| formula | case | method | remark | energy of segregation from the same kind of site in bulk NiSi to the most stable site (negative if bound) [eV] |
|---|---|---|---|---|
| W on the Ni site at the (011) twin boundary in MnP-type NiSi | solute coverage 1.51 atoms/nm² | r2SCAN | not checked against measurements | -0.16 |